First-principles data

Task: estimate the r2SCAN meta-GGA result for amorphous Co–Zr (86 at.% Co and 14 at.% Zr) (remark: a learned potential made the glass; some cells are partly ordered; this method failed its lab check).
Answer: lattice component of the thermal conductivity at 300 K 0.88 W/m·K

Task: estimate the r2SCAN meta-GGA result for amorphous Co82Zr7B6Fe5 (remark: a learned potential made the glass; some cells are partly ordered; this method failed its lab check).
Answer: lattice component of the thermal conductivity at 300 K 0.91 W/m·K

Q: What does r2SCAN meta-GGA give for amorphous iron-germanium (60 at.% Fe and 40 at.% Ge) (remark: a learned potential made the glass; some cells are partly ordered; this method failed its lab check)?
A: The lattice component of the thermal conductivity at 300 K is 0.78 W/m·K.

Q: What does r2SCAN meta-GGA give for amorphous Fe65Zr20Co9Si6 (remark: a learned potential made the glass; this method failed its lab check)?
A: The lattice component of the thermal conductivity at 300 K is 0.74 W/m·K.

Task: estimate the r2SCAN meta-GGA result for amorphous Fe–Co–Nb–P (67 at.% Fe, 18 at.% Co, 8 at.% Nb and 7 at.% P) (remark: a learned potential made the glass; this method failed its lab check).
Answer: lattice component of the thermal conductivity at 300 K 0.87 W/m·K

Q: What does r2SCAN meta-GGA give for amorphous Co–W–Ta–B (58 at.% Co, 9 at.% W, 5 at.% Ta and 28 at.% B) (remark: a learned potential made the glass; this method failed its lab check)?
A: The lattice component of the thermal conductivity at 300 K is 0.65 W/m·K.

Task: estimate the r2SCAN meta-GGA result for amorphous Co50Ti50 (remark: a learned potential made the glass; this method failed its lab check).
Answer: lattice component of the thermal conductivity at 300 K 0.90 W/m·K

Q: What does r2SCAN meta-GGA give for amorphous Co–Fe–Ni–B (62 at.% Co, 14 at.% Fe, 7 at.% Ni and 17 at.% B) (remark: a learned potential made the glass; this method failed its lab check)?
A: The lattice component of the thermal conductivity at 300 K is 1 W/m·K.

Task: estimate the r2SCAN meta-GGA result for amorphous Fe–Co–B (85 at.% Fe, 5 at.% Co and 10 at.% B) (remark: a learned potential made the glass; this method failed its lab check).
Answer: lattice component of the thermal conductivity at 300 K 0.97 W/m·K

Task: estimate the r2SCAN meta-GGA result for amorphous Co–B (81 at.% Co and 19 at.% B) (remark: a learned potential made the glass; this method failed its lab check).
Answer: lattice component of the thermal conductivity at 300 K 0.97 W/m·K

Q: What does r2SCAN meta-GGA give for amorphous Mo44B40Co10W6 (remark: a learned potential made the glass; this method failed its lab check)?
A: The lattice component of the thermal conductivity at 300 K is 0.63 W/m·K.

Q: What does r2SCAN meta-GGA give for amorphous Co–Hf–Zr (71 at.% Co, 20 at.% Hf and 9 at.% Zr) (remark: a learned potential made the glass; this method failed its lab check)?
A: The lattice component of the thermal conductivity at 300 K is 0.58 W/m·K.

Q: What does r2SCAN meta-GGA give for amorphous Co53Hf18Ni17Fe12 (remark: a learned potential made the glass; this method failed its lab check)?
A: The lattice component of the thermal conductivity at 300 K is 0.62 W/m·K.

Q: What does r2SCAN meta-GGA give for amorphous Fe–Si–B (81 at.% Fe, 5 at.% Si and 14 at.% B) (remark: a learned potential made the glass; this method failed its lab check)?
A: The lattice component of the thermal conductivity at 300 K is 0.92 W/m·K.

Q: What does r2SCAN meta-GGA give for amorphous Fe–Ta–B (75 at.% Fe, 7 at.% Ta and 18 at.% B) (remark: a learned potential made the glass; this method failed its lab check)?
A: The lattice component of the thermal conductivity at 300 K is 0.74 W/m·K.

Q: What does r2SCAN meta-GGA give for amorphous Fe–Co–B (75 at.% Fe, 15 at.% Co and 10 at.% B) (remark: a learned potential made the glass; some cells are partly ordered; this method failed its lab check)?
A: The lattice component of the thermal conductivity at 300 K is 1 W/m·K.

Q: What does r2SCAN meta-GGA give for amorphous Co70B25W5 (remark: a learned potential made the glass; this method failed its lab check)?
A: The lattice component of the thermal conductivity at 300 K is 0.83 W/m·K.

Task: estimate the r2SCAN meta-GGA result for amorphous Fe76B16Si8 (remark: a learned potential made the glass; this method failed its lab check).
Answer: lattice component of the thermal conductivity at 300 K 0.93 W/m·K

Q: What does r2SCAN meta-GGA give for amorphous Co–Ni–B (75 at.% Co, 5 at.% Ni and 20 at.% B) (remark: a learned potential made the glass; this method failed its lab check)?
A: The lattice component of the thermal conductivity at 300 K is 0.95 W/m·K.

Task: estimate the r2SCAN meta-GGA result for amorphous Fe–Sn (74 at.% Fe and 26 at.% Sn) (remark: a learned potential made the glass; some cells are partly ordered; this method failed its lab check).
Answer: lattice component of the thermal conductivity at 300 K 0.58 W/m·K

Q: What does r2SCAN meta-GGA give for amorphous Co–B–P (74 at.% Co, 19 at.% B and 7 at.% P) (remark: a learned potential made the glass; this method failed its lab check)?
A: The lattice component of the thermal conductivity at 300 K is 0.90 W/m·K.

Task: estimate the r2SCAN meta-GGA result for amorphous Co66B22Ti12 (remark: a learned potential made the glass; this method failed its lab check).
Answer: lattice component of the thermal conductivity at 300 K 0.89 W/m·K

Task: estimate the r2SCAN meta-GGA result for amorphous Co50Fe39B11 (remark: a learned potential made the glass; this method failed its lab check).
Answer: lattice component of the thermal conductivity at 300 K 1 W/m·K

Task: estimate the r2SCAN meta-GGA result for amorphous Fe–B–C (85 at.% Fe, 10 at.% B and 5 at.% C) (remark: a learned potential made the glass; some cells are partly ordered; this method failed its lab check).
Answer: lattice component of the thermal conductivity at 300 K 0.94 W/m·K

Q: What does r2SCAN meta-GGA give for amorphous Co–Fe–Si–B (42 at.% Co, 23 at.% Fe, 14 at.% Si and 21 at.% B) (remark: a learned potential made the glass; this method failed its lab check)?
A: The lattice component of the thermal conductivity at 300 K is 0.86 W/m·K.

Q: What does r2SCAN meta-GGA give for amorphous Fe–Co–B–P (51 at.% Fe, 18 at.% Co, 8 at.% B and 23 at.% P) (remark: a learned potential made the glass; this method failed its lab check)?
A: The lattice component of the thermal conductivity at 300 K is 0.79 W/m·K.

Task: estimate the r2SCAN meta-GGA result for amorphous Mo77Fe23 (remark: a learned potential made the glass; some cells are partly ordered; this method failed its lab check).
Answer: lattice component of the thermal conductivity at 300 K 0.79 W/m·K

Q: What does r2SCAN meta-GGA give for amorphous Co–P (77 at.% Co and 23 at.% P) (remark: a learned potential made the glass; this method failed its lab check)?
A: The lattice component of the thermal conductivity at 300 K is 0.86 W/m·K.

Task: estimate the r2SCAN meta-GGA result for amorphous Fe–Zr–Co–Si (74 at.% Fe, 13 at.% Zr, 6 at.% Co and 7 at.% Si) (remark: a learned potential made the glass; some cells are partly ordered; this method failed its lab check).
Answer: lattice component of the thermal conductivity at 300 K 0.80 W/m·K

Q: What does r2SCAN meta-GGA give for amorphous Fe54Co24B22 (remark: a learned potential made the glass; this method failed its lab check)?
A: The lattice component of the thermal conductivity at 300 K is 0.89 W/m·K.

Task: estimate the r2SCAN meta-GGA result for amorphous Ni–Ta–P (76 at.% Ni, 10 at.% Ta and 14 at.% P) (remark: a learned potential made the glass; this method failed its lab check).
Answer: lattice component of the thermal conductivity at 300 K 0.78 W/m·K

Task: estimate the r2SCAN meta-GGA result for amorphous Fe–B (84 at.% Fe and 16 at.% B) (remark: a learned potential made the glass; this method failed its lab check).
Answer: lattice component of the thermal conductivity at 300 K 0.93 W/m·K